| compound | system | functional | remark | sliding barrier [meV per unit cell] | sliding barrier per area [meV/Å²] |
|---|---|---|---|---|---|
| R-type (parallel) bilayer GaS sliding from the AbbA BccB state to the AbbA CaaC state | under a vertical pressure of 2 GPa, sites lettered from the bottom, anions in capitals | optB86b-vdW | not checked against measurements; this method probably binds layers somewhat too strongly | 28.59 | 2.558 |
| a parallel bilayer of WS2 sliding from AbA BcB to AbA CaC stacking | under a vertical pressure of 2 GPa, sites lettered from the bottom, anions in capitals | optB86b-vdW | not checked against measurements; this method probably binds layers somewhat too strongly | 26.12 | 3.005 |